Calculated properties

With HSE06 on r2SCAN geometries, we obtain for a Zn atom (with a share of the trapped electrons; neighbours O at 1.93, 2.00 and 2.01 Å; nearest metal In at 2.52 Å; 1.86 Å from the defect) at an O vacancy (charge 0; the missing O was bonded to 3 In and 1 Zn; nearest metals In at 1.7 Å, Zn at 1.9 Å, In at 2.5 Å, In at 2.6 Å and In at 3.2 Å) in amorphous mixed oxide of indium, gallium and zinc in the atomic proportions 2:1:3 (remark: such values missed their lab check; a learned potential made the glass; includes a lasting rearrangement of the glass) a nuclear quadrupole coupling constant C_Q of ⁶⁷Zn of 15.5 MHz and a η (EFG) of 0.21.
Calculations on a Zn atom (bonded to 5 O at 1.96 to 2.35 Å) in amorphous In-Zn oxide (In:Zn = 1:2) (defect-free, quenched sample 4) with LAK on r2SCAN geometries (remark: such values missed their lab check; a learned potential made the glass; the sign means little, as η is near 1) yield a nuclear quadrupole coupling constant C_Q of ⁶⁷Zn of 16.0 MHz.
Calculations on a Zn atom (bonded to 4 O at 1.95 to 2.03 Å) (the higher in coupling of 2 such) in non-crystalline In-Zn oxide of metal composition In:Zn = 1:5 (pristine structure from quench run 4) with r2SCAN with semicore states (remark: such values missed their lab check; a learned potential made the glass) yield a nuclear quadrupole coupling constant C_Q of ⁶⁷Zn of 14.2 MHz.
With LAK on r2SCAN geometries, we obtain for a Zn atom (bonded to 4 O and 1 H; to 5 O without the defect; 2.13 Å from the defect) at interstitial H (charge -1; as H on metal; nearest metals Zn at 1.5 Å, Zn at 1.8 Å, Zn at 2.1 Å, Zn at 2.7 Å and Zn at 3.1 Å) in amorphous In-Zn oxide (In:Zn = 1:3) (remark: such values missed their lab check; a learned potential made the glass; usually not the lowest form at this charge; the sign means little, as η is near 1) a nuclear quadrupole coupling constant C_Q of ⁶⁷Zn of 25.2 MHz.
Calculations on a Zn atom (bonded to 4 O at 1.96 to 2.00 Å) (the lower in coupling of 2 such) in amorphous mixed oxide of indium, gallium and zinc in the atomic proportions 1:4:1 (pristine structure from quench run 3) with r2SCAN with semicore states (remark: such values missed their lab check; a learned potential made the glass) yield a nuclear quadrupole coupling constant C_Q of ⁶⁷Zn of 18.2 MHz.
Calculations on a Zn atom (bonded to 5 O at 1.98 to 2.31 Å) in non-crystalline Ga-Zn oxide of metal composition Ga:Zn = 1:5 (pristine structure from quench run 5) with r2SCAN with semicore states (remark: such values missed their lab check; a learned potential made the glass) yield a nuclear quadrupole coupling constant C_Q of ⁶⁷Zn of -13.1 MHz.
Calculations on a Zn atom (bonded to 4 O; to 5 O without the defect; 3.34 Å from the defect) at interstitial H (charge -1; as H on metal; nearest metals Zn at 1.7 Å, Zn at 1.8 Å, Zn at 2.7 Å, Zn at 3.0 Å and Zn at 3.3 Å) in non-crystalline Ga-Zn oxide of metal composition Ga:Zn = 1:2 with LAK on r2SCAN geometries (remark: such values missed their lab check; a learned potential made the glass; usually not the lowest form at this charge; includes a lasting rearrangement of the glass) yield a nuclear quadrupole coupling constant C_Q of ⁶⁷Zn of 19.3 MHz.
Calculations on a Zn atom (bonded to 4 O at 1.98 to 2.03 Å) in amorphous Ga-Zn oxide (Ga:Zn = 5:1) (defect-free, quenched sample 3) with r2SCAN with semicore states (remark: such values missed their lab check; a learned potential made the glass) yield a nuclear quadrupole coupling constant C_Q of ⁶⁷Zn of 21.6 MHz.
Calculations on a Zn atom (bonded to 4 O; 3.13 Å from the defect) at interstitial H (charge -1; as a hydroxyl; nearest metals Zn at 2.4 Å, Zn at 2.5 Å, In at 2.7 Å, In at 3.0 Å and Zn at 3.1 Å) in amorphous In-Ga-Zn oxide (In:Ga:Zn = 5:1:3) with HSE06 on r2SCAN geometries (remark: such values missed their lab check; a learned potential made the glass; it may ionize in a larger cell; metals trap two of the electrons, and in HSE06 such forms are almost never as stable as charge +1) yield a nuclear quadrupole coupling constant C_Q of ⁶⁷Zn of 20.3 MHz.